Computed values

* SrMo₂O₁₆P₄ (No. 14): r2SCAN+U magnetic moment 0.0 μB per atom
* 2H-FeAgO₂ (No. 194): r2SCAN+U magnetic moment 0.0 μB per atom